[hybrid DFT (HSE06)] (101)-oriented Tl2SeBr6 surface (I4/m), 17.7 Å film: surface energy = 0.03 J/m2
[DFT-LDA] KScS2 (R-3m), (11-20) surface, 7.6 Å film (remark: doubtful: it includes the strain energy of another functional's geometry): surface energy = 0.73 J/m2
[DFT (r2SCAN)] Nb2Cu (P4/nmm), (100) surface, 8.1 Å film: surface energy = 2.37 J/m2
[DFT-LDA] (001)-oriented ordered Rb0.8K0.2I surface (I4/mmm), 18.1 Å film (remark: doubtful: it includes the strain energy of another functional's geometry): surface energy = 0.13 J/m2